Simulation summary

We ran LAK on r2SCAN geometries on an O atom (bonded to 3 In and 1 Zn; 2.71 Å from the defect) at an O vacancy (charge 0; the missing O was bonded to 3 In; nearest metals In at 1.8 Å, In at 1.9 Å, In at 2.3 Å, Ga at 3.2 Å and Zn at 3.6 Å) in low-density amorphous structure of InGaZnO4 at 4.75 grams per cubic centimetre (remark: such values missed their lab check; a learned potential made the glass; the sign means little, as η is near 1) and found that its NQCC C_Q for ¹⁷O is 1.88 MHz.